elementary step Ru(CO)4* → Ru(CO)3* + CO* on RuAl(110) with mixed Al/Ru termination by RPBE//rev-vdW-DF2 (remark: the barrier may be far too high, as the path may not begin at the reactant's lowest pose; it probably has a faster way to split; the saddle is mainly another motion than the bond's breaking; further bonds break past the saddle) → transition-state energy relative to the gas-phase reactant -2.97 eV
decomposition of *Mo(PF3)6 to *Mo(PF3)5 and *PF3 on NH-modified Mo(110) (NH coverage 6.8 nm⁻²), 1.75 nm² cell by RPBE//rev-vdW-DF2 (remark: only an estimate, as no saddle converged) → transition-state energy relative to the gas-phase reactant 2.09 eV
SiH2Cl2* → SiH2Cl* + Cl* on Ni/Si-terminated NiSi(111) with 1.9 Me-amd per nm², 1.54 nm² cell, Me-amd: N,N'-dimethylacetamidinate by RPBE//rev-vdW-DF2 (remark: the search may have missed a lower arrangement of the layer; getting through the layer probably has a higher barrier; an earlier saddle may be higher) → transition-state energy relative to the gas-phase reactant 0.55 eV
the reaction Co(CO)4* → Co(CO)3* + CO* on Co/Si-terminated CoSi(100) precovered with 2.6 N(CH3)2 per nm², 1.17 nm² cell by optB88-vdW//rev-vdW-DF2 (remark: the same calculation in rev-vdW-DF2 missed its lab check on clean surfaces' barriers; the barrier may be too high, as the path starts above the reactants' lowest state; the saddle is mainly another motion than the bond's breaking) → transition-state energy relative to the gas-phase reactant -2.29 eV
the reaction chd* → cyclo[CH2CHCHCHCHCH]* + H* on Ru(0001) precovered with 2.5 acac per nm², 1.59 nm² cell, acac: acetylacetonate, chd: 1,3-cyclohexadiene by RPBE//rev-vdW-DF2 (remark: any barrier to entering the layer is left out) → transition-state energy relative to the gas-phase reactant 0.68 eV
the reaction Ir(EtCp)(cod)* → Ir(EtCp)* + cod* on Ir(211) precovered with 7.7 NH per nm², 1.82 nm² cell, cod: 1,5-cyclooctadiene by r2SCAN+rVV10//rev-vdW-DF2 (remark: the same calculation in rev-vdW-DF2 missed its lab check on clean surfaces' barriers; the path may rise further; only an estimate, as no saddle converged) → transition-state energy relative to the gas-phase reactant 1.13 eV
reaction HI* → H* + I* on Rh(111) precovered with 1.9 (Cp) per nm², 1.57 nm² cell by r2SCAN+rVV10//rev-vdW-DF2 (remark: the same calculation in rev-vdW-DF2 missed its lab check on clean surfaces' barriers; any barrier to entering the layer is left out; the saddle is mainly another motion than the bond's breaking; the slab's lower magnetic state isn't used) → transition-state energy relative to the gas-phase reactant -0.71 eV
decomposition of adsorbed Ti(CH3)Cl3 to adsorbed Ti(CH2)Cl3 and adsorbed H on silicon-terminated C54 TiSi2(111) with 5.9 preadsorbed iodine atoms per square nanometer, 1.36 nm² cell by RPBE//rev-vdW-DF2 (remark: the layer has a lower arrangement that the search missed; the surface itself rearranges) → transition-state energy relative to the gas-phase reactant 3.14 eV
reaction TiF4* → TiF3* + F* on Al-terminated Al3Ti(110) precovered with 15.0 F per nm², 1.4 nm² cell by optB88-vdW//rev-vdW-DF2 (remark: the same calculation in rev-vdW-DF2 missed its lab check on clean surfaces' barriers; the layer has a lower arrangement that the search missed; the surface itself rearranges; the layer rearranges into a higher form than its reference, and a lower one may exist; may include a further rebuilding of the surface; a lower path, on which other bonds change too, may exist; only an estimate, as no saddle converged) → transition-state energy relative to the gas-phase reactant 1.88 eV
surface reaction MoO2Cl2_ad → MoO2Cl_ad + Cl_ad on Si-terminated Mo3Si(110) in the presence of 14.8 coadsorbed H per nm², 1.35 nm² cell by optB88-vdW//rev-vdW-DF2 (remark: the same calculation in rev-vdW-DF2 missed its lab check on clean surfaces' barriers; the layer rearranges into a higher form than its reference, and a lower one may exist) → transition-state energy relative to the gas-phase reactant -1.75 eV, transition-state energy relative to that on the clean surface, both referenced to the gas phase 0.89 eV
surface reaction Si2H6_ad → SiH3SiH2_ad + H_ad on Si-terminated TaSi2(10-12) in the presence of 15.7 coadsorbed F per nm², 1.53 nm² cell by RPBE//rev-vdW-DF2 (remark: the layer has a lower arrangement that the search missed; the surface itself rearranges; counts from the reactant's rearranged layer; the search may have missed a lower arrangement of the layer; may include a further rebuilding of the surface) → transition-state energy relative to the gas-phase reactant 1.25 eV
the reaction HCN* → CH* + N* on Si-terminated tetragonal WSi2(112) precovered with 12.1 N per nm², 1.24 nm² cell by rev-vdW-DF2 (remark: this method missed its lab check on clean surfaces' barriers; the layer has a lower arrangement that the search missed; the barrier may be too high, as the path starts above the reactants' lowest state; the saddle has no imaginary mode on a rigid slab; the surface itself rearranges; counts from the reactant's rearranged layer; the top may be too high, as its layer is in a higher form than the reactant's; may include a further rebuilding of the surface; a lower path, on which other bonds change too, may exist; the barrier may be too low, as DFT didn't follow the whole path; any barrier to entering the layer is left out) → transition-state energy relative to the gas-phase reactant -0.28 eV